r²SCAN run on V2WRe (P42/mmc) finished: density = 13.51 g/cm³, energy above competing phases = 140 meV/atom, cohesive energy = 6.38 eV/atom, states at Fermi level = 0.78 per eV per atom